Within PBEsol on r2SCAN geometries, yttrium replacing titanium (Y_Ti) in tetragonal Ti2N (P42/mnm) (rich limits set by the pure elements or spontaneous vacancies, ignoring other compounds) (remark: not checked against measurements) is found to have a solution energy (Ti-rich, Y from bulk Y) of 1.99 eV and a solution energy (N-rich, Y from bulk Y) of -0.22 eV.
an Rh atom dissolved interstitially in amorphous As2Se3 (charge +2, Fermi level at mid-gap, mean over cells' lowest sites) was studied in r2SCAN+rVV10 on r2SCAN geometries (remark: not checked against measurements; a learned potential made the glass; the guest binds to a flaw of the glass in some cells; charge or spin leaves the guest in some cells), where its solution energy (against bulk Rh) equals 0.41 eV and its solution energy (against a free Rh atom) equals -5.38 eV.